Q: What does LDA give for TiC/1.8 nm HfO2/0.7 nm SiO2 (O-plane vacancies: 3, contact-plane vacancies: 4, 2nd plane: 2 O)?
A: The threshold voltage is 0.455 V, the log10 of the gate leakage is -4.67 A/cm², the channel charge is 3.53 10¹²/cm², the effective work function is 4.66 eV and the work of separation is 9.83 J/m².

Q: What does r²SCAN+rVV10 give for the (100) surface of CsBe2BS4 (Ima2) (another cut) (remark: may be polar)?
A: The surface energy is 0.82 J/m².

Task: estimate the r²SCAN result for the (010) facet of In1 Mg2 (Cmcm).
Answer: work function 3.75 eV

Q: What does r²SCAN+rVV10 give for Br2 O2 U1 (Pmna)?
A: The volume is 25.2 Å³ per atom.

Q: What does PBE give for Pt3Ag on Ir(111) with an interlayer of Rh (T = 180 °C, strain = +2%)?
A: The d-band centre is -2.33 eV, the lowest exchange energy with the second layer is 0.53 eV, the C-O stretch of atop CO is 2054 cm⁻¹ and the CO coverage is 0.49 ML.

Task: estimate the r²SCAN+rVV10 result for AsPSe3 (P21/c).
Answer: net magnetic moment 0.00 μB per atom

Task: estimate the GGA-PBE result for Ba1 Si1 (Cmcm).
Answer: net magnetic moment 0.00 μB per atom

Task: estimate the r²SCAN result for BaErO2F (Pnma) (remark: 4f levels left out).
Answer: calculated least direct gap 3.55 eV

Task: estimate the r²SCAN result for a H_i center in Ho2 Ni2 Pb1 (Cmmm) (remark: 4f moments left out).
Answer: binding energy of one added H atom 0.48 eV, volume that one added H atom takes up 3.6 Å³ and change of the cell's net moment with one H atom added 0.00 μB

Task: estimate the r²SCAN result for B2 C1 Cu2 La1 (I4/mmm).
Answer: formation energy -0.27 eV per atom

Task: estimate the r²SCAN result for TmRhSi3 (P4/nmm).
Answer: volume 16.5 Å³ per atom

Task: estimate the r²SCAN result for cubic AlN doped with magnesium to a concentration of 10^15 cm⁻³ and annealed at 1100 °C after growth at 1300 °C, anion share 1 and a hydrogen pressure of 10^−1 bar (remark: hydrogen from H2 or its compound with the anion, whichever gives it the lower chemical potential; an upper limit).
Answer: log10 of the compensating charge per cm³ 12